DFT results

Cs2Pd2PtSe4 (Fmmm), -0.75% biaxial strain in the (010) plane / PBE0 / calculated band gap 2.54 eV
CS2 (R-3c), pressure: 2 GPa / HSE06+D3(BJ) / calculated band gap 3.21 eV
Mo3Nb (Immm) / DFT-PBEsol / calculated band gap 0.00 eV
Zn3InAlSe6 (R3) / DFT-HSE06 / calculated band gap 2.34 eV
Al2Zn5S8 (I-4m2) / DFT-HSE06 / calculated band gap 3.58 eV
MgZn7S7Se (P3m1), on the lattice of CdZn7S7Se / DFT-HSE06 / calculated band gap 2.86 eV
CuI (P-3m1) / RS-DDH / calculated band gap 3.29 eV [experimental value: CuI (sphalerite, F-43m): band gap = 2.95 eV (298 K, direct)]
GaAlFe4Zr4 (C2/m) / HISS / calculated band gap 0.00 eV
ScCd2 (P6/mmm), on the lattice of YCd2 / DFT-PBEsol / calculated band gap 0.00 eV
Li7O2I3 (I4/mmm), with the lattice vectors of Li7O2Br3 / PBEsol+D3(BJ) / calculated band gap 4.23 eV
PbZnNa2SeS3 (Cm) / B1WC / calculated band gap 1.25 eV
HfZrGeS6 (P3m1) / MVS / calculated band gap 1.02 eV
Ca6La3SrK2 (I4mm) / HISS / calculated band gap 0.00 eV
Au2TiF6 (P-31m) / LDA+U / calculated band gap 0.44 eV
ZnMg2O3 (Immm), applied [010]–[100] shear of +3.6% / DFT-PBEsol / calculated band gap 2.78 eV
TiMoSi4 (C2/m) / DFT-HSE06 / calculated band gap 0.00 eV